{"compound": "hexagonal La2O3", "system": "Zr-vacancy pair (Zr(La)–V(O)), lowest-energy configuration for each charge state", "method": "r2SCAN", "remark": "its two charges lie on unlike sites or axes; not checked against measurements", "transition level above valence band (+2/+1) [eV]": 3.51, "pressure coefficient of the transition level's height above the valence band (+2/+1) [meV/GPa]": 26, "pressure coefficient of the transition level's depth below the conduction band (+2/+1) [meV/GPa]": -24}
{"compound": "rhombohedral BaTiO3", "space_group": "R3m", "system": "Na on Ba's site", "method": "DD-RSH-CAM", "remark": "this method missed its lab check", "transition level above valence band (+3/+1) [eV]": 1.41, "transition level below conduction band (+3/+1) [eV]": 3.78, "transition level above valence band (+1/-1) [eV]": 1.47, "transition level below conduction band (+1/-1) [eV]": 3.72}
{"compound": "wurtzite GaN", "space_group": "P63mc", "system": "Be on Ga's site next to a vacancy of N, net spin 1 μB at charge +1 and 0 μB at charge 0", "method": "HISS", "remark": "one charge is never the lowest (negative U); this method missed its lab check", "transition level above valence band (+1/0) [eV]": 1.37, "transition level below conduction band (+1/0) [eV]": 2.69}
{"compound": "ordered Hf0.5Zr0.5O2", "space_group": "#7", "system": "Y-vacancy pair (Y(Zr)–V(O)), at an O site coordinated by 1 Hf and 2 Zr (mean distance 2.11 Å), magnetic moment 1 μB in charge state -2 and 0 μB in charge state -3", "method": "DD-r2SCAN", "remark": "one charge is never the lowest (negative U); the pair isn't bound at some charges", "transition level above valence band (-2/-3) [eV]": 5.70, "transition level below conduction band (-2/-3) [eV]": 0.63}
{"compound": "fluorite CaF2", "system": "Se incorporated on the F sublattice (Se(F))", "method": "G0W0 from r2SCAN + r2SCAN relaxation energies", "remark": "an unsure finite-size correction; the carriers may be the host's own; a charge may not be stable; the host's gap may be too narrow; not converged with the cell's size; not checked against measurements", "transition level above valence band (+5/+3) [eV]": 2.45}
{"compound": "interstitial Ti in amorphous HfAl2O5", "system": "average of the lowest-energy sites of the cells", "method": "r2SCAN+rVV10 on r2SCAN geometries", "remark": "not checked against measurements; a learned potential made the glass", "transition level above valence band (+4/+3) [eV]": 2.66}
{"compound": "zeta-Nb2O5", "system": "In incorporated on the Nb sublattice (In(Nb))", "method": "HSE06", "remark": "the host's gap is unsure", "transition level above valence band (0/-2) [eV]": 1.30, "transition level below conduction band (0/-2) [eV]": 2.78}
{"compound": "beta-Si3N4", "space_group": "#176", "system": "O-vacancy pair (O(N)–V(N)), N sites: CN = 3 to Si, d_avg = 1.73 Å, and CN = 3 to Si, d_avg = 1.74 Å, M = 1 μB (q = +1), 0 μB (q = 0)", "method": "DD-r2SCAN", "remark": "one charge is never the lowest (negative U)", "transition level above valence band (+1/0) [eV]": 2.30, "transition level below conduction band (+1/0) [eV]": 4.65}